compound	symmetry	system	functional	remark	result
SnAg$_2$MgTe$_4$	I-4	-1.2% uniaxial strain along [100]	MACE-MPA-0 (machine-learned potential)	-	strain energy E$_s$ 0.254 meV/atom; axial stress under uniaxial loading (tensile positive) -0.191 GPa
Sn$_2$Ge$_2$SSe$_3$	R3m	-1.5% uniaxial strain along [11-20]	DFT-PBEsol	doubtful: it relaxed to a cell whose proportions differ from the given one's by over 8%	strain energy E$_s$ 1.042 meV/atom; axial stress under uniaxial loading (tensile positive) -0.967 GPa
AlInSb$_2$	P-4m2	+2% biaxial strain in the (001) plane	DFT-r2SCAN	-	strain energy E$_s$ 5.755 meV/atom; mean in-plane normal stress in the tension-positive convention 1.396 GPa
MoSeTe	R3m	+1.5% biaxial strain in the (0001) plane	vdW-DF-cx	-	strain energy E$_s$ 5.406 meV/atom; mean in-plane normal stress in the tension-positive convention 2.601 GPa
AlGa$_4$PAs$_4$	R3m	-1.5% biaxial strain in the (0001) plane	DFT-r2SCAN	-	strain energy E$_s$ 5.748 meV/atom; mean in-plane normal stress in the tension-positive convention -2.827 GPa
Hg$_5$CdS$_4$Te$_2$	P3m1	+1% uniaxial strain along [11-20]	DFT-r2SCAN	-	strain energy E$_s$ 0.279 meV/atom; axial stress under uniaxial loading (tensile positive) 0.351 GPa
Ag$_3$CuTi$_2$	P-6m2	+1.5% biaxial strain in the (11-20) plane	SevenNet-l3i5 (machine-learned potential)	-	strain energy E$_s$ 3.109 meV/atom; mean in-plane normal stress in the tension-positive convention 1.942 GPa
rutile germanium dioxide	-	+1% uniaxial strain along [001]	SG4	-	strain energy E$_s$ 1.130 meV/atom; axial stress under uniaxial loading (tensile positive) 3.982 GPa
V$_3$C$_2$N	Immm	+0.5% biaxial strain in the (001) plane	MACE-MPA-0 (machine-learned potential)	-	strain energy E$_s$ 0.821 meV/atom; mean in-plane normal stress in the tension-positive convention 2.931 GPa
Al$_3$NPAs	Imm2	-3% biaxial strain in the (001) plane	vdW-DF3-opt2	-	strain energy E$_s$ 14.95 meV/atom; mean in-plane normal stress in the tension-positive convention -4.637 GPa
LaPtI	P-3m1	+2.25% biaxial strain in the (0001) plane, other dimensions held	MACE-MPA-0+D3(BJ) (machine-learned potential)	-	strain energy E$_s$ 7.726 meV/atom; mean in-plane normal stress in the tension-positive convention 1.653 GPa
PbCs$_2$Cl$_2$At$_2$	I4/mmm	-1% uniaxial strain along [110]	BEEF-vdW	-	strain energy E$_s$ 0.379 meV/atom; axial stress under uniaxial loading (tensile positive) -0.220 GPa
GaAl2N3	I4/mmm	+0.8% biaxial strain in the (001) plane	DFT (LDA)	-	strain energy E$_s$ 1.599 meV/atom; mean in-plane normal stress in the tension-positive convention 3.674 GPa
Rh$_2$TiGe$_2$	I4/mmm	+2% biaxial strain in the (001) plane	PET-OMat-S (machine-learned potential)	-	strain energy E$_s$ 7.244 meV/atom; mean in-plane normal stress in the tension-positive convention 3.392 GPa
AlFe$_2$Zr$_2$	Immm	-1.5% uniaxial strain along [100]	SevenNet-l3i5 (machine-learned potential)	-	strain energy E$_s$ 1.150 meV/atom; axial stress under uniaxial loading (tensile positive) -1.480 GPa
wurtzite cadmium sulfide	-	-1% uniaxial strain along [1-100]	PET-OMat-S (machine-learned potential)	-	strain energy E$_s$ 0.386 meV/atom; axial stress under uniaxial loading (tensile positive) -0.474 GPa